DFT results

We ran full matrix elements in PBEsol, on HSE06's bands on zincblende BeS and found that its electron mobility from full matrix elements is 590 cm²/(V s) and its hole mobility from full matrix elements is 140 cm²/(V s).